Simulation summary

- amorphous GaZnO_x (Ga/Zn = 2/1), Ga atom (bonded to 4 O at 1.83 to 1.87 Å) (the 3rd highest in coupling of 3 such), quenched sample no. 6, free of defects: HSE06 on r²SCAN geometries (remark: such values missed their lab check; a learned potential made the glass) quadrupole coupling C_Q of ⁷¹Ga -12.0 MHz
- amorphous InGaO_x (In/Ga = 1/2), Ga atom (bonded to 5 O at 1.83 to 1.99 Å), quenched sample no. 4, free of defects: HSE06 on r²SCAN geometries (remark: such values missed their lab check; a learned potential made the glass) quadrupole coupling C_Q of ⁷¹Ga -18.8 MHz
- amorphous 1:4:1 indium-gallium-zinc oxide, Ga atom (bonded to 4 O; 3.68 Å from the defect) at interstitial H (charge -1; as H on metal; nearest metals Ga at 1.6 Å, Zn at 2.4 Å, Ga at 2.8 Å, Zn at 2.9 Å and Ga at 3.0 Å): DFT (r2SCAN) (remark: such values missed their lab check; a learned potential made the glass; usually not the lowest form at this charge) quadrupole coupling C_Q of ⁷¹Ga 12.5 MHz, field-gradient asymmetry η 0.20